Simulation summary

Ir(111)-(2×2) with 0.25 ML of O in fcc sites, surface Ir atom (bonded to 9 Ir, and to Nb of the adsorbate; 1.3 Å below the adsorbate-free surface's top heavy atom) beside reacted NbCl5 (split into Cl4Nb (on Ir and O) and Cl (on Ir)), adsorbed at a surface density of 0.98 × 10¹⁴ per cm² by r²SCAN+rVV10 (remark: other products may be lower) -> length of the shortest iridium–iridium bond 2.61 Å, maximum bond distance r$_{max}$(Ir–Ir) 2.78 Å, surface–adsorbate Ir–Nb bond length 2.61 Å
dried amorphous SiO2, with strained, exposed Si and 1.4 free OH per nm², N atom (in C9H17N2Zr; bonded to 2 C and Zr; N-C 1.44 to 1.45 Å, N-Zr 2.05 Å) of reacted ZrCp(NMe2)3 (split into C9H17N2Zr (on O) and C2H6N (on Si)), coverage 0.69 per nm² by HSE06 ΔSCF on r²SCAN+rVV10 geometries (remark: not checked against measurements; one small patch, and a learned potential made the glass; the surface is metastable, as it has a lower form; other products may be lower) -> N 1s core-level binding-energy shift relative to N bonded to 2 C and Zr in gaseous ZrCp(NMe2)3, averaged over 3 such atoms 0.10 eV
monoclinic ZrO$_2$ in P2$_1$/c, substitutional Sc impurity at the Zr site neighboring a substitutional N impurity at the O site, charge -1, spin 1/2, on the O site with 4 Zr at a mean 2.21 Å, about C1 symmetry, nucleus: Sc with 6 O at 2.03 to 2.26 Å and 1 N at 2.56 Å, part of the defect, 2.56 Å from the atom with the most spin by DFT-HSE06 (remark: not checked against measurements; this charge is never the stable one) -> C$_Q$(⁴⁵Sc) -13.1 MHz, EFG asymmetry parameter η 0.32
ZnO, substitutional Ir impurity at the Zn site, charge +2, spin 1/2, about Cs symmetry, nucleus: O with 3 Zn at 2.01 to 2.03 Å and 1 Ir at 2.07 Å, 2.07 Å from the atom with the most spin by PBEsol on HSE06 geometries (remark: sensitive to the k-mesh; rough, as it's sensitive to the k-mesh) -> ¹⁷O Fermi contact term -5.49 MHz, anisotropic part b of the ¹⁷O hyperfine interaction (A∥ = a$_{iso}$ + 2b) -1.92 MHz
MoBr$_4$ + CH$_3$CH$_2$I → Mo(C$_2$H$_5$)Br$_4$I (gas phase, oxidative addition) by ωB97M-V//ωB97X-D3(BJ) (remark: this method missed its lab check on transition metals' reaction enthalpies) -> ΔH of reaction at 298 K 148.8 kJ/mol, molar Gibbs energy change on reaction at 100 °C and a pressure of 1 bar 221.0 kJ/mol, molar Gibbs energy change on reaction at 200 °C and a pressure of 1 bar 239.6 kJ/mol, molar Gibbs energy change on reaction at 300 °C and a pressure of 1 bar 257.9 kJ/mol, molar Gibbs energy change on reaction at 400 °C and a pressure of 1 bar 275.8 kJ/mol
Al on Ga's site near the interface of amorphous Al2O3 on amorphous InGaZnO4, 2.2 Å into the amorphous InGaZnO4 from interface 1, at a site bonded to 5 O by DFT-HSE06 (remark: one site in one model; includes a wider rearrangement of the stack; involves a charge at which the stack's own anions bond to each other; this method missed its lab check) -> (+2/0) charge transition level above the VBM of amorphous InGaZnO$_4$ 1.39 eV, E$_{CBM}$(a-InGaZnO$_4$) − ε(+2/0) 1.24 eV, (+2/0) charge transition level above the VBM of amorphous Al$_2$O$_3$ 0.98 eV, E$_{CBM}$(a-Al$_2$O$_3$) − ε(+2/0) 4.46 eV
perovskite CaTiO3 with 2 Na for Ca and 2 Nb for Ti in 8 formula units, one quasi-random cell, stress-free, space group P1, pseudocubic axes a ≤ b ≤ c by DFT (LDA) (remark: the same calculation in r2SCAN+rVV10 missed its lab check; the perovskite cell's tilts and polarity may come from its cation order; the cell is polar, so this may be a frozen ferroelectric's response) -> soft-mode frequency along the a axis 85 cm-1, soft-mode frequency along the b axis 84 cm-1, soft-mode frequency ω$_s$ in the c direction 108 cm-1, a-axis soft-mode contribution normalized to the a-axis ionic dielectric constant 0.29, fraction of the b-axis ionic permittivity due to the soft mode 0.35, relative contribution of the soft mode to the lattice dielectric constant along c 0.09
amorphous In-Ga-Zn-O (In:Ga:Zn = 2:3:1), O atom (neighbours Ga at 1.86 Å (which has 4 O), Ga at 1.91 Å (4 O), In at 2.10 Å (5 O); 1.48 Å from the defect) at an O vacancy (charge +2; the missing O was bonded to 1 In and 2 Ga; nearest metals Ga at 1.9 Å, In at 2.0 Å, Ga at 2.2 Å, In at 2.9 Å and Ga at 3.6 Å) by r²SCAN with half a core hole (remark: such values missed their lab check; a learned potential made the glass; includes a lasting rearrangement of the glass) -> shift in the O K-edge absorption threshold with respect to the same atom without the defect 0.51 eV, defect-induced shift of the same atom's O K-edge absorption centroid 0.39 eV